Calculated properties

Within r2SCAN with HSE06's shift, a-Ge$_{36}$As$_{13}$Te$_{23}$Se$_{28}$ (remark: a learned potential made the glass; this method failed a lab check: Tauc gap, between like materials) is found to have a calculated Tauc optical gap of 0.895 eV.

a-Ge$_{21}$As$_{42}$Te$_{37}$ was studied in r2SCAN (remark: a learned potential made the glass), where its static relative permittivity ε$_{r}$ equals 18.8.

Within r2SCAN with HSE06's shift, a-(La$_{2}$O$_{3}$)$_{0.802}$(TiO$_{2}$)$_{0.198}$ (remark: a learned potential made the glass) is found to have a calculated Tauc optical gap of 4.61 eV and a n at 633 nm of 2.092.

amorphous Si73Al27 oxide was studied in r2SCAN (remark: a learned potential made the glass), where its calculated band gap including tail states equals 4.93 eV.

a-Si$_{0.55}$Ca$_{0.18}$Mg$_{0.18}$Al$_{0.09}$O$_{1.261}$N$_{0.223}$ was studied in r2SCAN (remark: a learned potential made the glass), where its static relative permittivity ε$_{r}$ equals 7.76.

Within r2SCAN, amorphous 80.2SiO$_{2}$·16.8B$_{2}$O$_{3}$·3P$_{2}$O$_{5}$ (remark: a learned potential made the glass) is found to have a static relative permittivity ε$_{r}$ of 3.75.

a-Si$_{0.62}$Mg$_{0.17}$Ba$_{0.11}$Al$_{0.1}$O$_{1.215}$N$_{0.304}$ was studied in r2SCAN+rVV10 (remark: a learned potential made the glass), where its mass density (ρ) equals 3.109 g/cm3, its Young's modulus of elasticity equals 90.9 GPa, its mean coordination of the cations equals 4.54, its mean bond length equals 1.965 Å and its formation energy E$_{f}$ equals -2.64 eV atom⁻¹.

Within r2SCAN with HSE06's shift, a-Sn$_{6}$Ge$_{21}$Se$_{28}$S$_{45}$ (remark: a learned potential made the glass) is found to have a n at 1550 nm of 2.237.

a-Si$_{43}$Sb$_{20}$Te$_{6}$Se$_{31}$ was studied in r2SCAN+rVV10 (remark: a learned potential made the glass), where its mass density (ρ) equals 3.994 g/cm3, its Young's modulus of elasticity equals 31.3 GPa, its average CN equals 3.08, its mean bond length equals 2.464 Å and its formation energy E$_{f}$ equals -0.0734 eV atom⁻¹.

Within r2SCAN, a-Si$_{0.79}$Sr$_{0.21}$O$_{1.324}$N$_{0.311}$ (remark: a learned potential made the glass) is found to have a static relative permittivity ε$_{r}$ of 7.32.

amorphous 68.2Nb$_{2}$O$_{5}$·18.7La$_{2}$O$_{3}$·13.1SiO$_{2}$ was studied in r2SCAN+rVV10 (remark: a learned potential made the glass), where its mass density (ρ) equals 4.741 g/cm3, its Young's modulus of elasticity equals 68.5 GPa, its mean coordination of the cations equals 5.85, its mean bond length equals 2.084 Å and its formation energy E$_{f}$ equals -3.05 eV atom⁻¹.

a-Si$_{83}$N$_{10}$H$_{7}$ (at.%, ρ = 2.191 g/cm³) was studied in r2SCAN+rVV10 (remark: a learned potential made the glass), where its Young's modulus of elasticity equals 103 GPa, its mean bond length equals 2.284 Å, its formation energy E$_{f}$ equals 0.110 eV atom⁻¹ and its hydrostatic pressure P equals -3.0 GPa.